Computed values

band alignment in DD-RSH-CAM (as a correction to r²SCAN) predicts that the (0 1 0) face of orthorhombic Hf2SrBaO6 in Imm2 (against: Si) has a barrier for electrons from silicon by DD-RSH-CAM of 4.67 eV, a barrier for holes from silicon by DD-RSH-CAM of 0.99 eV and a limiting barrier from silicon by DD-RSH-CAM of 0.99 eV.